Computed values

## BaNb₄O₆(001) (P4/mmm) on a Pb₂ZrTiO₆(110) (I4mm) [perovskite (100)] substrate
r²SCAN+rVV10 results
remark: this method failed a lab check: work of separation
work of separation: 2.85 J/m²

## YVO₄(110) (I4₁/amd) on a 4H SiC(101̄0) substrate
r²SCAN+rVV10 results
work of separation: 1.90 J/m²
shortest distance across: 1.59 Å
interface dipole: -0.24 eV